First-principles data

OH-terminated m-HfO₂(1̄11) (terminal OH: 2.3 nm⁻², bridging OH: 2.3 nm⁻²), surface Hf atom (bonded to 6 O; 1.5 Å below the adsorbate-free surface's top heavy atom) beside the adsorbed product of the step O-H* + (O)2Hf(C5H5)(NMe2)* → (O)3Hf(C5H5)* + HNMe2 (earlier: HfCp(NMe2)3 binds at O-H and loses NMe2 as HNMe2, then the grafted group loses NMe2 as HNMe2 to another O-H), coverage 0.76 per nm²; r²SCAN+rVV10 (remark: the product may have lower forms); shortest bond length Hf-O: 2.02 Å; longest bond length Hf-O: 2.28 Å